[r2SCAN] CdZnO2 in P3m1, -1.5% biaxial strain in the (0001) plane, other dimensions held: average nearest-neighbor distance = 2.028 Å, minimum first-shell coordination distance d_min of O = 1.926 Å, longest O bond length in the first coordination shell = 2.189 Å
[r2SCAN] TiNbSi4 in Pmma, biaxially strained by -4.5% in the (001) plane, cell otherwise fixed: average nearest-neighbor distance = 2.408 Å, minimum first-shell coordination distance d_min of Si = 2.328 Å, longest Si bond length in the first coordination shell = 3.064 Å